Computed values

* LaH2I in #166, +1.5% shear strain between [11-20] and [1-100]: r²SCAN+D3(BJ) softest optical mode frequency at q = 0 (negative if unstable) 35.73 cm-1
* Sc2GaN3 in Pmmn: PBEsol softest optical mode frequency at q = 0 (negative if unstable) -43.51 cm-1
* AlIn2N2Sb in #156: HSE06 softest optical mode frequency at q = 0 (negative if unstable) 30.03 cm-1
* Heusler GaFe2V: PBEsol softest optical mode frequency at q = 0 (negative if unstable) 216.5 cm-1